First-principles data

r²SCAN gives an O atom (bonded to 4 Zn; 3.07 Å from the defect) at interstitial H (charge +1; as a hydroxyl; nearest metals Zn at 2.4 Å, Zn at 2.5 Å, In at 2.7 Å, In at 2.7 Å and Zn at 3.0 Å) in amorphous In-Zn mixed oxide with a molar In-to-Zn ratio of 1:2 (remark: not checked against measurements; a learned potential made the glass; without the cell's charged background, about 0.2 eV higher per unit of positive charge; with the core hole its sign may differ) an initial-state O 1s core-level binding energy shift relative to the O average in the defect-free film of 0.26 eV and an initial-state O 1s core-level shift (CLS) from the same atom's binding energy in the pristine structure of 0.10 eV. ωB97M-V//ωB97X-D3(BJ) gives the gas-phase CpH elimination InCp + HCl → InCl + HCp (remark: this method missed its lab check on activation energies) a singlet TS enthalpy relative to isolated reactants (T = 298 K) of 42.0 kJ mol⁻¹. GGA-PBEsol predicts that the band of the O-H stretch of hydrogen-bonded OH bonded to Hf and two La (one mode per cell) at the reacting site before the step O-H* + O-HfCl3* → (O)2HfCl2* + HCl (earlier: HfCl4 binds at O-H and loses Cl as HCl) on hydroxylated hexagonal La2O3(0001) with 10.0 × 10¹⁴ OH per cm² (slab model with a cell area of 1.2 nm²) (remark: not checked against measurements; one of several forms of this termination) has an IR band intensity per simulation cell (electric field along the surface normal) of 3.4 km/mol. r²SCAN predicts that an In atom (neighbours O at 2.06, 2.14, 2.16, 2.18 and 2.25 Å; nearest metal Zn at 3.04 Å; 5.19 Å from the defect) at an O vacancy with one H 4.0 Å away (charge 0; as H on metal; the missing O was bonded to 1 Ga and 3 Zn; the metals nearest to the vacant site are Zn at 1.6 Å, Zn at 1.7 Å, Zn at 1.8 Å, Zn at 3.5 Å and Zn at 3.5 Å) in amorphous oxide with a metal composition of In:Ga:Zn = 1:3:6 (remark: not checked against measurements; a learned potential made the glass; this method's Ga and In couplings were 30 to 70% too small in two measured radicals; the isotropic part lacks core polarization; this form is never the stable one in HSE06) has a Fermi contact term for ¹¹⁵In of 50.7 MHz, a principal hyperfine parameter Aii of ¹¹⁵In (smallest in magnitude) of 48.6 MHz, a ¹¹⁵In HFCC (intermediate-magnitude principal component) of 49.3 MHz and a ¹¹⁵In HFCC (largest-magnitude principal component) of 54.4 MHz. r2SCAN+rVV10 predicts that the reaction PH2C(CH3)3(g) → PHC(CH3)3* + H* (dissociative adsorption) at the two atoms of one dimer (bare As and bare As) on clean AlAs(001)-c(4×4)β (block-centre dimer, cell 1.28 nm²) (remark: this method missed its lab check on barriers) has a ΔE‡ relative to the adsorbed reactants of 1.88 eV, a TS energy relative to isolated reactants of 1.42 eV and an overall kinetic barrier (largest E_later − E_earlier over all pairs of states) of 1.88 eV. r2SCAN with half a core hole gives an O atom (neighbours Ga at 1.88 Å (which has 5 O), Ga at 2.01 Å (6 O), In at 2.17 Å (6 O), In at 2.34 Å (6 O); 2.69 Å from the defect) at an O vacancy (charge +2; the missing O was bonded to 1 In and 2 Ga; nearest metals Ga at 2.1 Å, In at 2.1 Å, Ga at 2.2 Å, Ga at 2.6 Å and Ga at 3.4 Å) in amorphous In-Ga mixed oxide with a molar In-to-Ga ratio of 1:2 (remark: such values missed their lab check; a learned potential made the glass) an O K-edge onset energy relative to that of the same atom in the defect-free cell of -0.11 eV and an E_centroid(with defect) − E_centroid(without defect) for the same atom's O K-edge absorption of -0.49 eV. HISS predicts that an O vacancy with added H and F near the a-HfO2/a-SiO2 interface (depth in a-HfO2 = 0.3 Å, relative to interface 1) (remark: one site in one model; a lower structure may be missing; not checked against measurements) has an Eb relative to isolated H and F atoms (positive if bound), charge state q = +2 before and after binding of 7.83 eV, an energy released on binding free H and F atoms, Fermi level at the valence band maximum of amorphous HfO2 of 7.83 eV and a binding energy w.r.t. gas-phase H and F atoms, one of each (positive when bound), mid-gap Fermi level of a-HfO2 of 7.83 eV. HSE06 on r2SCAN geometries predicts that a Ga atom (bonded to 4 O; 3.88 Å from the defect) at interstitial H (charge -1; as a hydroxyl; nearest metals Ga at 2.3 Å, Ga at 2.5 Å, Ga at 2.5 Å, Zn at 3.0 Å and Zn at 3.5 Å) in amorphous Ga-Zn mixed oxide with a molar Ga-to-Zn ratio of 1:2 (remark: such values missed their lab check; a learned potential made the glass; metals trap two of the electrons, and in HSE06 such forms are almost never as stable as charge +1) has a ⁷¹Ga quadrupolar coupling constant C_Q of 15.4 MHz. r2SCAN+rVV10 gives a shorted capacitor of wurtzite Al0.67Sc0.33N (0001) between Ti-ended TiN(111) electrodes (8 cation planes thick, ordered alloy with zigzag chains of the rarer cation, rock-salt TiN strained to fit the film, single domain, with Al in place of the metal of the electrode's first plane at its top interface, polarized away from the top interface) (remark: not checked against measurements; the electrode is strained by up to 5.6%; an interface reacted) a ΔΦBn at the top interface vs. the unmodified interface of -0.16 eV. PBEsol on rescaled r2SCAN geometries gives an additional O atom in a-Ti38B25N37 (cell-averaged, most favourable site 50 % filled, coexisting with ideal triplet O2 gas) (remark: not checked against measurements; a cell of the glass isn't fully settled; a most stable site has a host atom moved to another place, and a lower one may have been missed; a site's energy may be too low, if the glass itself settled; a learned potential made the glass) a log₁₀(p/bar) of the gas at 25 °C of -144.2, a log₁₀(p/bar) of the gas at 100 °C of -113.3 and a log₁₀(p/bar) of the gas at 400 °C of -58.7. HSE predicts that a Cr interstitial in InAl3P4 in P-43m, no. 215 (alloy with ordered site occupancies) (remark: a lower state may be missing; a less sure level; a charge may not be stable; this method missed its lab check on levels) has a zero-phonon line energy E_ZPL for capture of an electron by the defect with charge +2 of 2.17 eV, a Franck–Condon shift for electron capture at charge +2 of 0.27 eV, a vertical emission energy for radiative electron capture by the +2 state of 1.90 eV and an emission FWHM at 300 K for electron capture in charge state +2 of 0.30 eV. RPBE//rev-vdW-DF2 predicts that the elementary step AlH(CH3)2F* → AlH(CH3)F* + CH3* on RuAl(110) with mixed Al/Ru termination has an activation energy (Ea) relative to the adsorbed reactant state of 0.23 eV. r²SCAN predicts that oxygen trapped by the nitrogen vacancy in NbN (niobium mononitride) in P-6m2, no. 187 (6 Nb and 2 N around O, counting N vacancy formation relative to pure N, O supplied by H2O with loss of H2) (remark: not checked against measurements) has an E_sol (no ZPE) of 1.10 eV and a zero-point-corrected energy of solution ΔE_sol of 0.88 eV. r²SCAN predicts that diffusion of the pair of substitutional P and a vacancy on Al sites along the (112)[1-10] symmetric tilt grain boundary in θ-CuAl2 (remark: not checked against measurements) has a segregation energy relative to the same defect in bulk CuAl2 (negative = favourable) of -0.94 eV. r2SCAN+rVV10 predicts that zinc-blende-type GaN alloyed with Sr and Ge at cation fractions of 4.17% and 4.17%, respectively (relaxed lattice parameters and positions (zero stress), one Ga44Sr2Ge2N48 SQS, no configurational averaging) has an effective number of nearest neighbors of Ga of 4.0, a mean interatomic distance from Ga to its bonded neighbors of 1.949 Å, an effective number of nearest neighbors of Ge of 4.0, a mean interatomic distance from Ge to its bonded neighbors of 1.884 Å, an effective number of nearest neighbors of Sr of 4.0 and a mean interatomic distance from Sr to its bonded neighbors of 2.328 Å. RPBE gives CdS (cadmium(II) sulfide) in F-43m, no. 216 ((111)[11-2] shear loading, all other σij = 0) (remark: the same calculation in r2SCAN missed its lab check; another distortion may set in much earlier) a theoretical strength in shear τth (first local maximum of the Cauchy stress) of 2.92 GPa.